Calculated properties

1. amorphous indium zinc oxide with an atomic In:Zn ratio of 1:1, hydroxyl's O at interstitial H (charge -1; with two electrons trapped on metals): HSE06 on r2SCAN geometries (remark: such values missed their lab check; a learned potential made the glass; most sites may ionize in a larger cell; some sites aren't minima in HSE06; most sites include a lasting rearrangement of the glass; most sites are probably less stable than at charge +1) site-averaged ¹⁷O quadrupolar coupling magnitude abs(C_Q) over 7 sites bonded to 3 In 5.35 MHz, mean absolute nuclear quadrupole coupling constant C_Q of oxygen-17 across the 3 sites bonded to 1 indium and 2 zinc neighbours 5.55 MHz, site-averaged ¹⁷O quadrupolar coupling magnitude abs(C_Q) over 4 sites bonded to 3 Zn 5.01 MHz
2. gaseous Mn(NH2)(CO)3⁺, sextet, cation of: amidotricarbonylmanganese: ωB97M-V//ωB97X-D3(BJ) (remark: a ground state's spin is unsure) ΔE_el(sextet → quartet) 0.44 eV
3. a-SiO_x with x = 1.5 (simulation cell: Si₄₄O₆₆), one triplet O2 molecule, static structure, most stable location in one simulation box, center-to-nearest-atom distance in undisturbed glass: 2.99 Å, shortest O···O contact: 2.99 Å: r2SCAN+rVV10 (remark: the glass is a bond-switching model; the search can miss sites where the gas takes an electron or reacts) highest harmonic frequency of the guest (host atoms fixed) 1630 cm^-1, harmonic wavenumber ν̃ of the 2nd highest guest mode in a rigid glass matrix 110 cm^-1, guest harm. vib. freq. (3rd highest, glass fixed) 80 cm^-1, 4th highest harmonic vibrational wavenumber of the guest in the rigid glass 70 cm^-1, 5th highest harmonic vibrational wavenumber of the guest in the rigid glass 60 cm^-1
4. 2H-AlN, Zr_Al, charge -1, spin 1, about C3v symmetry, nucleus: Al with 4 N at 1.83 to 1.90 Å, 3.2 Å from the atom with the most spin, mean of 6 alike: DD-PBE0 on HSE06 geometries ²⁷Al quadrupolar coupling constant -3.87 MHz, N↑ − N↓ in the atom's Voronoi cell 0.017 electrons